{"compound": "Hf(HI)NI2 adsorbed on the Hf/N-terminated HfN(100) surface", "method": "rev-vdW-DF2", "Hf–N bond length in the adsorbate [Å]": 1.91}